Crystal & Symmetry & Theory & Remark & NbCr₂–NbMo₂ mixing energy (Fd3̄m endmembers as reference) [meV/atom] \\
\hline
Cr1 Mo1 Nb1 & #74 & rSCAN & doubtful: it includes the strain energy of another functional's geometry & 30.05 \\